We ran DFT-PBEsol on W substituting for Ta in HfZrTa2Ge2 (I4mm) (1 in 10) and found that its density of electronic states g(E) within roughly 0.4 eV on either side of the Fermi level is 0.415 states/eV per atom. We ran DFT (r2SCAN) on a neutral H_i center in Ca3N (P63/mcm) (supercell of 24 atoms) and found that its density of electronic states g(E) within roughly 0.4 eV on either side of the Fermi level is 0.446 states/eV per atom. When a Zr_Pt center in PtCoO2 delafossite (sublattice concentration 1/7) is calculated with DFT-PBEsol, the density of electronic states g(E) within roughly 0.4 eV on either side of the Fermi level is 0.354 states/eV per atom. We ran TM on a neutral V_Se center (next to 3 Li, 2 Mn and 1 Sc) in Li2ScMnSe4 (P2/m) (supercell of 32 atoms) and found that its density of electronic states g(E) within roughly 0.4 eV on either side of the Fermi level is 0.149 states/eV per atom, its spin polarization near the Fermi level is 97.66 %, its M_tot per cell is 18 Bohr magnetons and its maximum spin magnetic moment on a single atom is 4.251 Bohr magnetons. We ran DFT (r2SCAN) on a neutral V_Ag center in Sr4Ag (Pm-3m) (supercell of 35 atoms) and found that its density of electronic states g(E) within roughly 0.4 eV on either side of the Fermi level is 1.031 states/eV per atom. When Ba2Au4AgSi3 (C222) is calculated with DFT (r2SCAN), the density of electronic states g(E) within roughly 0.4 eV on either side of the Fermi level is 0.370 states/eV per atom. We ran DFT-PBEsol on a neutral Pt vacancy (site 1 of 5) in VPt12Au3 (P4/mmm) (32-atom cell) and found that its density of electronic states g(E) within roughly 0.4 eV on either side of the Fermi level is 1.060 states/eV per atom. When an In_Al center in V6AlSn (Pm-3) (sublattice concentration 1/4) is calculated with WC, the density of electronic states g(E) within roughly 0.4 eV on either side of the Fermi level is 1.375 states/eV per atom. When a neutral V_Co center in TiCo2B4 (Immm) (supercell of 35 atoms) is calculated with r²SCAN+rVV10, the density of electronic states g(E) within roughly 0.4 eV on either side of the Fermi level is 0.406 states/eV per atom. When a Ge_In center in Mg2La3In (C2/m) (sublattice concentration 1/4) is calculated with DFT-PBEsol, the density of electronic states g(E) within roughly 0.4 eV on either side of the Fermi level is 0.920 states/eV per atom. When V2AlC MAX phase (P63/mmc) is calculated with rMS-RPBEl, the density of electronic states g(E) within roughly 0.4 eV on either side of the Fermi level is 0.543 states/eV per atom. We ran hybrid DFT (HSE06) on an Al_Ni center (10-fold site) in PtPd3Ni4Si8 (Pm) (sublattice concentration 1/8) and found that its density of electronic states g(E) within roughly 0.4 eV on either side of the Fermi level is 0.232 states/eV per atom. As measured, TiSi (Pnma) has a Young's modulus of 214.84 GPa. When TiSi (C2/c) is calculated with hybrid DFT (HSE06), the density of electronic states g(E) within roughly 0.4 eV on either side of the Fermi level is 0.317 states/eV per atom, the VRH shear modulus G is 102.3 GPa, the Young's modulus (Voigt–Reuss–Hill average) is 253.5 GPa, the ν (Hill average) is 0.239, the longitudinal wave velocity of the polycrystalline aggregate is 8.303 km/s and the transverse acoustic velocity vT in polycrystalline form is 4.861 km/s. When Au5AgSi (P4/mmm) is calculated with hybrid DFT (HSE06), the density of electronic states g(E) within roughly 0.4 eV on either side of the Fermi level is 0.261 states/eV per atom. We ran DFT (r2SCAN) on an O_C center in Mo2Ga2C (P63/mmc) (25% O substitution) (remark: doubtful: the cells may differ in a second way, such as a distortion that only some of them made, so their differences needn't come from the stated change) and found that its density of electronic states g(E) within roughly 0.4 eV on either side of the Fermi level is 0.451 states/eV per atom. We ran hybrid DFT (HSE06) on a Mg_Sc center in ScRhPt2 (P4/mmm) (sublattice concentration 1/8) and found that its density of electronic states g(E) within roughly 0.4 eV on either side of the Fermi level is 0.586 states/eV per atom. When a neutral V_Al center (8-fold site) in RuNi4Al5 (P4/m) (supercell of 30 atoms) is calculated with DFT-PBEsol, the density of electronic states g(E) within roughly 0.4 eV on either side of the Fermi level is 0.470 states/eV per atom. We ran DFT-PBEsol on a Cl_Se center in Pd3Se4 (I41/amd) (sublattice concentration 1/16) and found that its density of electronic states g(E) within roughly 0.4 eV on either side of the Fermi level is 0.528 states/eV per atom. When a Sr_Ba center in Ba3Nb4O12 (Im-3m) (sublattice concentration 1/6) is calculated with DFT-PBEsol (remark: doubtful), the density of electronic states g(E) within roughly 0.4 eV on either side of the Fermi level is 0.169 states/eV per atom. When B substituting for C in Zr4CN3 (P-1) (1 in 4) is calculated with r²SCAN+rVV10, the density of electronic states g(E) within roughly 0.4 eV on either side of the Fermi level is 0.276 states/eV per atom. When a neutral Ba-on-In antisite (site 3 of 3) in BaAg6In6 (C2/m) (26-atom cell) is calculated with DFT (r2SCAN), the density of electronic states g(E) within roughly 0.4 eV on either side of the Fermi level is 0.336 states/eV per atom. We ran hybrid DFT (HSE06) on LaPdNiSb2 (P4/nmm) and found that its density of electronic states g(E) within roughly 0.4 eV on either side of the Fermi level is 0.329 states/eV per atom. We ran HSE12 on a neutral V_C center in TiMnGaC (P-6m2) (supercell of 32 atoms) and found that its density of electronic states g(E) within roughly 0.4 eV on either side of the Fermi level is 0.300 states/eV per atom, its spin polarization near the Fermi level is 12.85 %, its M_tot per cell is 27.12 Bohr magnetons and its maximum spin magnetic moment on a single atom is 3.571 Bohr magnetons. When Ti2TaMoPt4Al8 (Fmm2) is calculated with AM05, the density of electronic states g(E) within roughly 0.4 eV on either side of the Fermi level is 0.721 states/eV per atom. We ran hybrid DFT (HSE06) on Cu2Al5 (R-3m) and found that its density of electronic states g(E) within roughly 0.4 eV on either side of the Fermi level is 0.282 states/eV per atom. When In substituting for Ag in Ag2Cu3Al8 (Cmmm) (1 in 4) is calculated with SCAN+rVV10, the density of electronic states g(E) within roughly 0.4 eV on either side of the Fermi level is 0.276 states/eV per atom. We ran DFT-PBEsol on BaZn2GaP (I4mm) and found that its density of electronic states g(E) within roughly 0.4 eV on either side of the Fermi level is 0.201 states/eV per atom. When a neutral Rh-on-Pd antisite in RhPdZnGa (P4mm) (32-atom cell) is calculated with r²SCAN+D3(BJ)-ATM, the density of electronic states g(E) within roughly 0.4 eV on either side of the Fermi level is 0.289 states/eV per atom. When Cu4SiGeTe6 (Cm) is calculated with DFT-PBEsol, the density of electronic states g(E) within roughly 0.4 eV on either side of the Fermi level is 0.222 states/eV per atom, the VRH shear modulus G is 24.22 GPa, the Young's modulus (Voigt–Reuss–Hill average) is 64.03 GPa, the largest normal-mode wavenumber at the simulation cell's Brillouin-zone center is 338.5 cm-1, the ΔE_mix vs. Imm2 Cu2GeTe3 and Imm2 Cu2SiTe3 is -0.960 meV/atom and the ν (Hill average) is 0.322. We ran DFT (r2SCAN) on a neutral Ta_i center in K3Ta2PbO9 (P-3m1) (supercell of 30 atoms) and found that its density of electronic states g(E) within roughly 0.4 eV on either side of the Fermi level is 0.080 states/eV per atom. When a neutral V_N center (site 3 of 3) in ordered W0.875Mo0.125N (P2) (supercell of 32 atoms) is calculated with hybrid DFT (HSE06), the density of electronic states g(E) within roughly 0.4 eV on either side of the Fermi level is 0.384 states/eV per atom. We ran hybrid DFT (HSE06) on an Ag_Ti center in Hf2NbTi2C5 (R-3m) (sublattice concentration 1/8) and found that its density of electronic states g(E) within roughly 0.4 eV on either side of the Fermi level is 0.232 states/eV per atom.